Simulation summary

According to r²SCAN+D4, W2SeS3 [P-6m2] has a volume per atom of 19.1 Å³/atom.

At the r²SCAN+U level, rhombohedral CoNiO3 [R-3] shows a volume per atom of 8.9 Å³/atom.

At the DFT-r2SCAN level, tetragonal Zn5CuPd3 [I4mm] shows an E_f of -0.41 eV/atom.

At the r²SCAN+rVV10 level, orthorhombic Mg2NaK3Ge2O8 [Pca2_1] shows an E_f of -2.24 eV/atom.

According to DFT-r2SCAN, the tetragonal Zr2CeGeO8(100) surface [I-42m] has an E_surf of 1.41 J/m^2.

At the DFT-r2SCAN level, tetragonal Cu6KSe2 [P4/mmm] shows an E_f of -0.32 eV/atom.

According to DFT-r2SCAN, Hf2Nb3Cu2 [Cmmm] has a volume per atom of 17.3 Å³/atom.

According to Meep, on r²SCAN with the gap of HSE06, rhombohedral SnY2O2S2 [R-3m] has an extinction ratio of the wire-grid polariser at a wavelength of 193 nm of 19.3 dB and a wire-grid polarizer transmittance at 193 nm of 32 %.

At the DFT-r2SCAN level, Li5Ni4GaTi2O12 [C2] shows a crystal density of 4.93 g/cc, an energy above the convex hull of competing phases of 29 meV per atom and an E_coh of 5.20 eV/atom.

According to HSE06+D3, trigonal SF7B [P-3] has a calculated band gap of 7.41 eV.

At the DFT-r2SCAN level, monoclinic Mo2W2V [C2/m] shows a volume per atom of 15.3 Å³/atom.

According to strained cells' levels (r²SCAN, without spin-orbit coupling), rhombohedral Ta2Cu3Ag3Te8 [R3m] (temperature: 600, bands: hse06, carriers: electrons, doping: 19) has a deformation potential constant E1 for electrons of 0.8 eV.

In the lab, As2S3 (phase not stated) shows a smallest direct gap of 2.8 eV (single crystal, absorption). According to DFT-HSE06, monoclinic As2S3 [C2] has a calculated direct band gap of 2.23 eV.

According to DFT-HSE06, monoclinic GeNb2Te4 [P2_1/c] has a calculated band gap of 0.24 eV.

According to Boltzmann equation in r²SCAN, monoclinic MoCsBr4 [P2_1/c] (temperature: 200) has a mean relative phonon linewidth at 200 K (BTE, r2SCAN) of 3.71 % and a coherence fraction κC/(κP + κC) at 200 K from r2SCAN BTE calculations of 32.08 %.

According to DFT-r2SCAN, NbMo [Pm-3m] has a compression modulus of 227 GPa.